{"compound": "Sc2Se3", "space_group": "Fddd", "system": "+1.5% uniaxial strain along [001]", "method": "HSE12s", "calculated direct gap Eg,dir [eV]": 1.548, "lab value": "unstrained Sc2Se3 (Fddd): band gap 2.13 eV"}
{"compound": "Mg14Si5O24", "space_group": "Pbam", "system": "+2% biaxial strain in the (001) plane, other dimensions held", "method": "HSE06", "calculated direct gap Eg,dir [eV]": 6.378, "strain energy per atom [meV per atom]": 9.080, "half-trace of the in-plane stress tensor (compression negative) [GPa]": 7.129}